With HSE06 hybrid DFT, we obtain for Hf4GaAlN2 (P-6m2) (on the lattice of Ti4GaAlN2) a density of states N(E) averaged over approximately EF ± 0.2 eV of 0.261 states/eV per atom.